Simulation summary

r2SCAN+rVV10 run on LiCuPdI6 [R3] finished: mass per unit volume = 5.59 g/cm3, energy relative to competing phases = 37 meV/atom, cohesive energy per atom = 2.52 eV per atom
r²SCAN run on BiInO5Ra2 [Cc] finished: total magnetic moment per atom = 0.00 μB per atom
r2SCAN+rVV10 run on LiOH·3H2O [P1] finished: mass per unit volume = 1.50 g/cm3, energy relative to competing phases = 33 meV/atom, cohesive energy per atom = 3.64 eV per atom
HSE run on LiLaSiO4 [Pbcn] finished: formation energy = -3.07 eV per atom
r2SCAN+rVV10 run on Cs4K2Ni2O7 [P-1] finished: largest atomic magnetic moment = 1.87 Bohr magnetons, spontaneous magnetization = 0.00 T, energy of the lowest non-ferromagnetic order relative to the ferromagnetic state = -156 meV per magnetic atom
PBE0 run on ClNaO4 [I41/a] finished: formation energy = -0.52 eV per atom; vs lab value: ClNaO4 (orthorhombic, Cmcm): formation enthalpy = -385.7 kJ/mol (298 K)
DD-r2SCANH run on K3P7S19 [P21] finished: DD-r²SCANH direct–fundamental gap difference Eg,dir − Eg = 0.21 eV
r2SCAN+rVV10 run on CsLi3Hg2S4 [P3m1] finished: total magnetic moment per atom = 0.00 μB per atom